First-principles data

Calculations on the TiN/o-HfO<sub>2</sub>/TiN stack in short circuit ((001)-oriented Pca2_1 film, Ti-terminated (111) electrodes) (8 cation planes thick, rock-salt TiN strained to fit the film, abrupt single-domain model, polarization counted from cubic fluorite, polarized from bottom to top, with one O moved from the film's outermost layer into the electrode at the bottom interface, one per 79 Å², neutral cell) with r2SCAN+rVV10 (remark: not checked against measurements; an electrode reconstructed; the defect may be spread over several sites) yield a distance from the vacancy to the nearest Ti atom after relaxation of 1.86 Å, a distance from the vacancy to the nearest O atom after relaxation of 2.40 Å, a distance from the vacancy to the nearest Hf atom after relaxation of 2.33 Å, an optimised nearest-neighbour separation of the displaced oxygen from titanium of 2.11 Å and a distance from the moved O to the nearest O (after relaxation) of 2.82 Å. With r2SCAN molecular dynamics, we obtain for one impact of a neutral 35 eV Ar atom on pristine Cu(111) (incidence: normal, aim offset: 0.1 Å from the highest Cu, impact parameters: 0.10 Å (Cu, top) and 1.36 Å (Cu, 2.1 Å below top), slab: 0 K, depth origin: highest host atom (negative = above)) (remark: one trajectory, not a mean) an increase in potential energy at t = 517.2 fs of 6.78 eV. With HSE06 on r2SCAN geometries, we obtain for an O atom (bonded to 3 Ga; 2.43 Å from the defect) at an O vacancy holding one H (charge -1; as H on metal; the missing O was bonded to 3 Ga; nearest metals Ga at 1.8 Å, Ga at 1.8 Å, Ga at 2.6 Å, Ga at 3.4 Å and Ga at 3.5 Å) in amorphous In-Ga mixed oxide with a molar In-to-Ga ratio of 1:5 (remark: such values missed their lab check; a learned potential made the glass; metals trap two of the electrons, and in HSE06 such forms are almost never as stable as charge +1; includes a lasting rearrangement of the glass; the sign means little, as η is near 1) an electric quadrupole coupling constant C_Q of the O-17 nucleus of 3.61 MHz. Calculations on an In atom (bonded to 4 O at 2.04 to 2.12 Å) (the higher in coupling of 2 such) in amorphous In2O3 (defect-free, quenched sample 7) with r2SCAN with semicore states (remark: such values missed their lab check, which had only other elements; a learned potential made the glass) yield a C_Q (e²qQ/h) of ¹¹⁵In of 288 MHz. With rev-vdW-DF2, we obtain for the band of the antisymmetric W-C stretch of C bonded to O and three W (one mode per cell) at the reacting site after the step Ru(dmbd)(CO)3 → Ru(dmbd)(CO)2* + CO* (dmbd = 2,3-dimethylbutadiene) on pristine W(110) (lateral cell size 1.1 nm²) (remark: such values missed their lab check in r2SCAN+rVV10; the product may have lower forms) a harmonic frequency of 416 cm-1. With HSE06 on r2SCAN geometries, we obtain for Ge-substituted cubic BN (F-43m) ([Ge] = 1.3×10²¹ cm⁻³, 1.56% of N sites) (ordered neutral dopants, r2SCAN lattice parameters of the pristine host, site symmetry 3m, spin-orbit coupling neglected) (remark: not checked against measurements; another form is close in energy, and other methods may prefer it) a dopant-induced VB edge shift (host-core reference) of -0.177 eV, a spectral weight P<sub>Km</sub>(k) of the valence band edge state of 84 %, a Ge contribution to the valence band maximum of 1.3 %, a spin splitting at the top of the valence band (E<sub>minority</sub> − E<sub>majority</sub>) of 0.024 eV, a shift of the conduction band minimum on doping, referenced to the host atomic cores of 0.008 eV and a fraction of spectral weight preserved at the conduction band edge of 98 %. With HISS + one-dimensional multiphonon theory with HSE06 coupling, we obtain for the (Va<sub>Ga</sub> + Cd<sub>Ga</sub>) complex in GaN (total magnetic moment 0 μB for q = 0 and 1 μB for q = -1, metastable configuration at q = -1) (remark: the same atoms are lower as another defect; a lower electronic state was found; from an extrapolated curve; other routes probably dominate; such values missed their lab check badly, and real capture can be far faster) a hole capture cross section by direct multiphonon emission at room temperature for the defect in charge state -1 of 4.3e-18 cm². With r2SCAN+rVV10 on rev-vdW-DF2 geometries, we obtain for an ordered monolayer of the carboxylic acid C9H18O2 (R-COOH → RCOO* + ½ H2, R = octyl) on bare TiC(100) (3.57 molecules per nm², 1 per cell) (remark: this kind of calculation missed its lab check; such changes were mostly too negative) a ΔWF upon coating of -0.39 eV. With LC-ωPBE-D3(BJ)/SMD//B3LYP-D4, we obtain for oxidation of SiH<sub>2</sub>(SiH<sub>3</sub>)-H at its Si-H bond by H<sub>2</sub>O<sub>2</sub> with F⁻ ions in aqueous solution (cluster model of Si) (3 more H2O in the explicit shell, preassociated etchant at 1 mol/L, alternative to the lowest route, oxidation via several elementary steps) (remark: this method missed its lab check) a ΔG‡(25 °C, largest rise from reactants or any earlier minimum) of 152.4 kJ mol⁻¹. Calculations on an O atom (neighbours Zn at 2.02 Å (which has 4 O), Zn at 2.03 Å (4 O), In at 2.20 Å (5 O), In at 2.24 Å (6 O)) in amorphous In-Zn mixed oxide with a molar In-to-Zn ratio of 1:3 (pristine structure from quench run 6, 1 eV line broadening, absolute energy scale set by the measured peak of ZnO) with LAK with a full core hole on r2SCAN geometries (remark: such values missed their lab check; a learned potential made the glass) yield a X-ray absorption onset E<sub>onset</sub> at the O K edge (0.25 Mb criterion) of 531.43 eV, an E<sub>centroid</sub> (O K-edge XAS, 528–548 eV) of 538.27 eV, a 1st peak energy in O K-XANES (of 4 peaks) of 533.2 eV, an energy position of oxygen K-edge XANES peak 2 of 4 of 535.1 eV, an O K-edge photoabsorption peak location (no. 3 of 4) of 537.9 eV and a position of the 4th of 4 absorption peaks at the O K edge of 544.7 eV. With RPBE//rev-vdW-DF2, we obtain for Zr(CH3CH(CH2)CH3)CpCl2 adsorbed on Al-terminated D023-ZrAl3(110) (remark: the same calculation in rev-vdW-DF2 missed its lab check) a formation energy w.r.t. Zr(s) + CH<sub>4</sub>(g) + HCl(g) + H<sub>2</sub>(g) of 6.25 eV. Calculations on the (Si<sub>Zr</sub> + Ge<sub>Zr</sub>) complex in baddeleyite (ZrO<sub>2</sub>) (charge -1, spin 1/2, about C1 symmetry, nucleus: Ge with 3 O at 1.82 to 1.87 Å, part of the defect and with the most spin) with r2SCAN on HSE06 geometries (remark: this charge is never the stable one) yield a ⁷³Ge quadrupolar coupling constant of 34.3 MHz and a net spin within the atom's Voronoi cell of 0.470 electrons. With HSE06, we obtain for Ti<sub>C</sub> in C (space group Fd-3m) (charge +1, spin 1/2, about C1 symmetry, nucleus: Ti with 12 C at 1.81 to 2.61 Å, part of the defect and with the most spin) (remark: transition-metal guests' couplings missed their lab check; the orbital term is left out, and may be large) an axial component of the ⁴⁷Ti hyperfine tensor, (A∥ − a<sub>iso</sub>)/2 of -7.47 MHz. Calculations on a substrate-free layer, 0.67 nm thick, parallel to the (10-11) plane of Ti (space group P6<sub>3</sub>/mmc) (6 atomic layers, both surfaces Ti-terminated and cleaved 0.37 Å above the next layer, T = 300 K, transport along [11-2-3]) with RPBE on rescaled r2SCAN geometries (remark: not checked against measurements; functionals differ widely on its moments) yield a ballistic conductance per unit width at E − E<sub>F</sub> = -0.2 eV of 2.47 G₀/nm, a ballistic conductance per unit width at E − E<sub>F</sub> = -0.1 eV of 2.58 G₀/nm, a ballistic conductance per unit width at E − E<sub>F</sub> = +0.1 eV of 2.16 G₀/nm and a ballistic conductance per unit width at E − E<sub>F</sub> = +0.2 eV of 2.68 G₀/nm. With LDA, we obtain for Pb-alloyed SrTiO<sub>3</sub> perovskite with 4 Pb on the Sr sublattice per 8 formula units (single SQS cell clamped at its stress-free shape and volume, P42mc space group, pseudocubic setting with a ≤ b ≤ c, one domain, T = 0 K) (remark: the same calculation in r2SCAN+rVV10 missed its lab check; the cell is polar, so this may be a frozen ferroelectric's response; omits the quantum motion that keeps real SrTiO3 non-polar) a b-axis relative permittivity between −1 and +1 MV/cm of 247, an electric-field-induced polarisation in the b direction under 1 MV/cm of 21.80 μC cm⁻² and a b-axis energy storage density (ESD) at 1 MV/cm of 10.20 J/cm³. Calculations on an O atom (neighbours In at 2.01 Å (which has 4 O), In at 2.07 Å (6 O), In at 2.14 Å (5 O)) in amorphous In-Zn oxide (In:Zn = 2:1) (defect-free, quenched sample 2, 1 eV broadening, energy scale calibrated to ZnO's measured peak) with r2SCAN with a full core hole (remark: not checked against measurements; a learned potential made the glass) yield an O K-edge XANES peak height (absolute cross section, peak 1 of 3) of 0.85 Mb, an O K-edge XAS peak cross-section (peak 2 of 3) of 0.71 Mb and an O K-edge absorption cross section at the 3rd of 3 peaks of 0.63 Mb. Calculations on the reaction O-Zr(NMe2)3* + H2O → O-Zr(NMe2)2(OH)* + HNMe2 (co-reactant's ligand exchange; following O-H* + Zr(NMe2)4 → O-Zr(NMe2)3* + HNMe2; the grafted Zr is bonded to two O and one OH of the surface) on hydroxylated monoclinic HfO2(001), with 7.6 bridging OH per nm² (1.06 nm² cell) with r2SCAN+rVV10 yield a TS bond length of the new H-N bond of 1.59 Å, a TS bond length of the new Zr-O bond of 2.32 Å, a TS bond length of the scissile O-H bond of 1.06 Å and a TS bond length of the scissile Zr-N bond of 2.23 Å. Calculations on an ordered monolayer of the phosphonic acid C6H6F9O3P (R-PO(OH)2 → RPO3H* + ½ H2, R = 1H,1H,2H,2H-perfluorohexyl) on clean platinum (111) surface (grafting density 3.75 molecules/nm², 1 per simulation cell) with rev-vdW-DF2 (remark: not checked against measurements) yield an energy of reaction per attached molecule starting from the unfunctionalised substrate and the gas (negative if downhill) of -1.20 eV, a SAM formation energy per area vs the unfunctionalized surface and gas-phase precursor (favorable when negative) of -4.5 eV/nm² and a φ (uncoated substrate) of 5.99 eV. With PBEsol ΔSCF on r2SCAN+rVV10 geometries, we obtain for a surface Si atom (bonded to 3 N, and to Cl of the adsorbate; 0.2 Å below the adsorbate-free surface's top heavy atom; one of 2 alike) beside reacted Si2Cl6 (split into Cl4Si2 (on N and Si) and 2 × Cl (on Si)) on beta-Si<sub>3</sub>N<sub>4</sub> (0001) (clean surface) (adsorbed at an areal density of 0.67/nm²) (remark: its lab check passed, but had no case like this; the surface is metastable, as it has a lower form; other products may be lower) a Si 2p3/2 BE (vs. E<sub>vac</sub> of the adsorbate-free surface, one-point calibration to experiment) of 107.55 eV and a Si 2p3/2 binding energy shift relative to the substrate peak of 0.82 eV. With HISS, we obtain for the Ge dangling bond backed by Si_2Ge, with added H, in the interface region of SiO<sub>2</sub> on a strain-relaxed Si<sub>0.5</sub>Ge<sub>0.5</sub>(001) substrate (at a depth of 0.6 Å in the Si<sub>0.5</sub>Ge<sub>0.5</sub> from interface 2) (remark: one site in one model; shallow levels aren't counted; a lower structure may be missing) a stable charge from the valence band maximum to the conduction band minimum of Si<sub>0.5</sub>Ge<sub>0.5</sub> of 0.00 e. Calculations on a near-interface V_Ga at Al<sub>2</sub>O<sub>3</sub>/GaN(0001) (0.8 Å deep in GaN, interface 1, Ga-face (0001) GaN/Al<sub>2</sub>O<sub>3</sub>) with r2SCAN (remark: one site in one model; the defect moves or rebonds away from this site; includes a wider rearrangement of the stack; the same calculation in HSE06 missed its lab check) yield a thermodynamic charge transition level ε(+3/+2) referenced to the GaN valence band maximum of 0.94 eV, a thermodynamic charge transition level ε(+2/-1) referenced to the GaN valence band maximum of 1.02 eV and a thermodynamic charge transition level ε(+2/-2) referenced to the GaN valence band maximum of 1.06 eV. Calculations on the bond-breaking step CH<sub>3</sub>CH(CH<sub>3</sub>)OH* → CH<sub>3</sub>CH(CH<sub>2</sub>)OH* + hydrogen adatom on molybdenum (110) with a preadsorbed C<sub>6</sub>H<sub>6</sub> density of 1.7 nm⁻² (simulation cell of 1.75 nm² in the surface plane) with rev-vdW-DF2 (remark: this method missed its lab check on clean surfaces' barriers) yield a barrier height from the adsorbed reactant to the transition state of 0.95 eV. Calculations on vanadium (V, which isn't a vacancy) on Al's site in CuAu-ordered GaAlAs2 (space group P-4m2) (an ordered alloy) with r2SCAN with HSE06 band edges (remark: this method missed its lab check) yield a q<sub>max</sub> (stable charge states) of 0.00 e and a lowest value of q among the stable charge states of -1 e. With HSE06-D3(BJ)//r2SCAN+rVV10 with a ωB97M-V cluster correction, we obtain for the reaction O-P(NMe2)2* + H2O → O-P(NMe2)(OH)* + HNMe2 (co-reactant's ligand exchange; following O-H* + P(NMe2)3 → O-P(NMe2)2* + HNMe2; the grafted P is bonded to one O of the surface) on α-cristobalite SiO<sub>2</sub>(101) at a hydroxyl coverage of 4.9 nm⁻² (one OH per silanol Si) (periodic cell with a 1.63 nm² cross section) (remark: r2SCAN+rVV10 missed its lab check on barriers; a higher saddle may lie on the way; a lower path may exist) a ΔE‡ relative to the adsorbed reactants of 1.82 eV, a relative energy of the TS (separated reactants = 0) of 1.05 eV and a back-reaction barrier from the surface-bound products of 1.78 eV.